Calculated properties

## amorphous InGaZnO4 with 6.9 OH per nm², reaction O-H* + ZnMe2 → O-ZnMe* + CH4 (first ligand exchange), 1.16 nm² cell
r²SCAN+rVV10 results
remark: one patch of a glass that a learned potential made
highest occupied level of the slab relative to the vacuum level before the reaction: -5.86 eV
lowest unoccupied energy level of the starting slab with respect to vacuum: -3.99 eV
outward dipole moment of the cell at the transition state relative to the unreacted surface: 0.26 e Å

## α-cristobalite SiO₂(101) slab with 4.9 single Si–OH groups per square nanometer of surface, reaction O-SiH3* + glycol → O-SiH2(OCH2CH2OH)* + H2 (co-reactant's ligand exchange; following O-H* + SiH3(NiPr2) → O-SiH3* + HNiPr2; the grafted Si is bonded to one O of the surface), computational cell spanning 1.63 nm^2
r²SCAN+rVV10 results
position of the slab's highest filled level on the vacuum scale following the reaction and release of any volatile product: -7.43 eV
slab LUMO energy relative to vacuum after the reaction step (any gaseous product removed): -0.97 eV
change in outward dipole moment per cell from the pre-reaction to the post-reaction surface (any gaseous product removed): 0.48 e Å